DFT results

Task: estimate the r2SCAN result for the point defect Ta_Hf in hafnium zirconate (No. 7) (net magnetization 0 μB (q = -3), 1 μB (q = -4)) (remark: one charge would lose its carrier to a band; from an extrapolated curve; such barriers missed their lab check, and real ones can be far lower).
Answer: classical capture barrier from the configuration-coordinate curves (electron capture at charge -3) 0.34 eV and Marcus capture barrier (electron capture at charge -3) 0.32 eV

Task: estimate the DD-r2SCAN result for Hf on In's site next to W on In's site in InGaZnO4 (P2/m) (with its cations ordered, on the In site with 6 O neighbours at a mean 2.19 Å and the In site with 6 O neighbours at a mean 2.19 Å, net spin 1 μB at charge +3 and 2 μB at charge +2, in a metastable form at charge +2) (remark: the pair isn't bound at some charges; from an extrapolated curve; such barriers missed their lab check, and real ones can be far lower).
Answer: classical capture barrier from the configuration-coordinate curves (electron capture at charge +3) 0.00 eV and classical capture barrier from the configuration-coordinate curves (hole capture at charge +2) 1.05 eV

Task: estimate the HSE06 result for a V_O-Ga_Al pair in sapphire (aluminum(III) oxide) (spin magnetic moments of 0 and 1 μB in charge states +2 and +1, respectively, metastable in charge state +2) (remark: one charge is never the lowest (negative U); such barriers missed their lab check, and real ones can be far lower).
Answer: classical capture barrier from the configuration-coordinate curves (electron capture at charge +2) 2.24 eV, Marcus capture barrier (electron capture at charge +2) 1.77 eV, classical capture barrier from the configuration-coordinate curves (hole capture at charge +1) 0.47 eV and Marcus capture barrier (hole capture at charge +1) 0.41 eV

Q: What does HSE06 give for the point defect As_O in bixbyite diindium trioxide (net magnetization 1 μB (q = +2), 0 μB (q = +1)) (remark: it has rearranged away from the named sites; one charge is never the lowest (negative U); such barriers missed their lab check, and real ones can be far lower)?
A: The classical capture barrier from the configuration-coordinate curves (electron capture at charge +2) is 0.03 eV and the Marcus capture barrier (electron capture at charge +2) is 0.03 eV.

Q: What does HSE06 give for a F_i-Mg_Si pair in 4H-carborundum (No. 186) (hexagonal Si site, spin moment 1 μB in charge state -2 and 0 μB in charge state -3) (remark: one charge is never the lowest (negative U); the pair isn't bound at some charges; from an extrapolated curve; such barriers missed their lab check, and real ones can be far lower)?
A: The classical capture barrier from the configuration-coordinate curves (hole capture at charge -3) is 1.65 eV.

Q: What does DD-r2SCAN give for the point defect Al_Ti in tetragonal strontium titanium trioxide (No. 140) (net magnetization 1 μB (q = 0), 0 μB (q = -1)) (remark: one charge is never the lowest (negative U); depends on the cell's size; may include a distortion of the host itself; such barriers missed their lab check, and real ones can be far lower)?
A: The classical capture barrier from the configuration-coordinate curves (electron capture at charge 0) is 0.95 eV.

Q: What does HSE06 give for the point defect Zn_Ti in anatase (titanium(IV) oxide) (net magnetization 2 μB (q = +2), 1 μB (q = +1)) (remark: the same atoms are lower as another defect; the carrier changes its orbital on the way; from an extrapolated curve; such barriers missed their lab check, and real ones can be far lower)?
A: The classical capture barrier from the configuration-coordinate curves (electron capture at charge +2) is 0.45 eV.

Q: What does HISS give for the point defect N_S in 2H-tungsten(IV) sulfide (net magnetization 1 μB (q = 0), 0 μB (q = -1)) (remark: from an extrapolated curve; such barriers missed their lab check, and real ones can be far lower)?
A: The classical capture barrier from the configuration-coordinate curves (hole capture at charge -1) is 0.29 eV.

Q: What does HISS give for a V_O-Y_Hf pair in baddeleyite-type hafnium(IV) oxide (3-fold Hf-coordinated O site, mean distance 2.08 Å, total magnetic moment 1 μB for q = 0 and 0 μB for q = -1) (remark: such barriers missed their lab check, and real ones can be far lower)?
A: The classical capture barrier from the configuration-coordinate curves (electron capture at charge 0) is 0.05 eV and the Marcus capture barrier (electron capture at charge 0) is 0.04 eV.

Task: estimate the HISS result for a Zn_Ga-Be_Ga pair in wurtzite gallium mononitride (net magnetization 0 μB (q = 0), 1 μB (q = -1)) (remark: one charge is never the lowest (negative U); a lower electronic state was found; the carrier changes its orbital on the way; one vibration describes it poorly; such barriers missed their lab check, and real ones can be far lower).
Answer: classical capture barrier from the configuration-coordinate curves (hole capture at charge -1) 0.48 eV

Task: estimate the r2SCAN result for a V_Ga-N_O pair in beta-gallium sesquioxide (No. 12) (4 O around the Ga site (mean 1.84 Å) and 3 Ga around the O site (mean 1.87 Å), M = 1 μ_B for charge -1, 0 μ_B for charge -2, charge -2 in its metastable form) (remark: one charge is never the lowest (negative U); a lower electronic state was found; such barriers missed their lab check, and real ones can be far lower).
Answer: classical capture barrier from the configuration-coordinate curves (electron capture at charge -1) 0.40 eV and Marcus capture barrier (electron capture at charge -1) 0.34 eV

Task: estimate the HSE06 result for a Ge_Si-C_Si pair in beta-trisilicon tetranitride (net magnetization 1 μB (q = -1), 0 μB (q = -2)) (remark: such barriers missed their lab check, and real ones can be far lower).
Answer: classical capture barrier from the configuration-coordinate curves (electron capture at charge -1) 0.02 eV, Marcus capture barrier (electron capture at charge -1) 0.00 eV and Marcus capture barrier (hole capture at charge -2) 1.00 eV

Task: estimate the HSE06 result for the point defect Ir_Al in wurtzite aluminium nitride (No. 186) (net magnetization 2 μB (q = 0), 3 μB (q = -1)) (remark: such barriers missed their lab check, and real ones can be far lower).
Answer: classical capture barrier from the configuration-coordinate curves (electron capture at charge 0) 0.47 eV, Marcus capture barrier (electron capture at charge 0) 0.52 eV and Marcus capture barrier (hole capture at charge -1) 1.25 eV

Q: What does HSE06 give for a H_i-Ga_As pair in ZB gallium monoarsenide (net magnetization 0 μB (q = +1), 1 μB (q = 0)) (remark: the spin is unsure; from an extrapolated curve; such barriers missed their lab check, and real ones can be far lower)?
A: The classical capture barrier from the configuration-coordinate curves (electron capture at charge +1) is 0.17 eV.

Q: What does HISS give for the point defect N_O in zircon (ZrSiO4) (spin magnetic moments of 2 and 1 μB in charge states +3 and +2, respectively, metastable in charge state +2) (remark: one charge is never the lowest (negative U); the same atoms are lower as another defect; from an extrapolated curve; such barriers missed their lab check, and real ones can be far lower)?
A: The classical capture barrier from the configuration-coordinate curves (electron capture at charge +3) is 1.49 eV.

Q: What does HSE06 give for Tc on Zr's site in monoclinic ZrO2 (P21/c) (net spin 1 μB at charge +2 and 2 μB at charge +1) (remark: from an extrapolated curve; such barriers missed their lab check, and real ones can be far lower)?
A: The classical capture barrier from the configuration-coordinate curves (electron capture at charge +2) is 2.40 eV.

Q: What does r2SCAN give for the vanadium interstitial paired with gold on a lattice site in diamond cubic elemental silicon (net magnetization 2 μB (q = +2), 1 μB (q = +1)) (remark: may be a broken-symmetry spin state; one charge would lose its carrier to a band; such barriers missed their lab check, and real ones can be far lower)?
A: The classical capture barrier from the configuration-coordinate curves (hole capture at charge +1) is 0.07 eV and the Marcus capture barrier (hole capture at charge +1) is 0.07 eV.

Task: estimate the DD-r2SCAN result for the point defect Cr_Ga in zinc-blende gallium(III) antimonide (net magnetization 3 μB (q = 0), 4 μB (q = -1)) (remark: may be a broken-symmetry spin state; from an extrapolated curve; such barriers missed their lab check, and real ones can be far lower).
Answer: classical capture barrier from the configuration-coordinate curves (electron capture at charge 0) 0.31 eV and classical capture barrier from the configuration-coordinate curves (hole capture at charge -1) 0.25 eV

Task: estimate the HISS result for the point defect F_i in fluorite calcium difluoride (net magnetization 1 μB (q = 0), 0 μB (q = -1)) (remark: the carrier changes its orbital on the way; from an extrapolated curve; such barriers missed their lab check, and real ones can be far lower).
Answer: classical capture barrier from the configuration-coordinate curves (hole capture at charge -1) 0.01 eV

Task: estimate the DD-r2SCAN result for the point defect Pb_Zn in cubic zinc monoselenide (net magnetization 1 μB (q = +1), 0 μB (q = 0)) (remark: such barriers missed their lab check, and real ones can be far lower).
Answer: classical capture barrier from the configuration-coordinate curves (electron capture at charge +1) 1.29 eV, Marcus capture barrier (electron capture at charge +1) 1.62 eV, classical capture barrier from the configuration-coordinate curves (hole capture at charge 0) 0.60 eV and Marcus capture barrier (hole capture at charge 0) 0.41 eV

Task: estimate the HISS result for the point defect Mn_Si in sinoite (disilicon dinitride oxide) (net magnetization 4 μB (q = -1), 5 μB (q = -2)) (remark: such barriers missed their lab check, and real ones can be far lower).
Answer: classical capture barrier from the configuration-coordinate curves (electron capture at charge -1) 1.18 eV, Marcus capture barrier (electron capture at charge -1) 1.04 eV and Marcus capture barrier (hole capture at charge -2) 1.92 eV

Task: estimate the HSE06 result for the point defect V_Mg in rock-salt magnesium monoxide (net magnetization 4 μB (q = +2), 3 μB (q = +1)) (remark: the spin is unsure; the carrier changes its orbital on the way; such barriers missed their lab check, and real ones can be far lower).
Answer: classical capture barrier from the configuration-coordinate curves (hole capture at charge +1) 0.23 eV

Task: estimate the HSE06 result for the point defect As_Ga in zinc-blende gallium monophosphide (net magnetization 0 μB (q = 0), 1 μB (q = -1)) (remark: the carrier changes its orbital on the way; from an extrapolated curve; such barriers missed their lab check, and real ones can be far lower).
Answer: classical capture barrier from the configuration-coordinate curves (electron capture at charge 0) 0.08 eV and Marcus capture barrier (electron capture at charge 0) 0.09 eV

Task: estimate the DD-r2SCAN result for the point defect V_Ge in alpha-quartz germanium(IV) oxide (No. 152) (net magnetization 1 μB (q = -3), 0 μB (q = -4)) (remark: one charge is never the lowest (negative U); an unsure charge correction; one vibration describes it poorly; such barriers missed their lab check, and real ones can be far lower).
Answer: classical capture barrier from the configuration-coordinate curves (electron capture at charge -3) 0.13 eV, Marcus capture barrier (electron capture at charge -3) 0.00 eV and Marcus capture barrier (hole capture at charge -4) 1.48 eV